{"formula": "DyIn₃O₆", "sg": "Ia3̄", "xc": "r2SCAN", "density ρ [g cm⁻³]": 7.36, "energy above the convex hull of competing phases [meV/atom]": 43}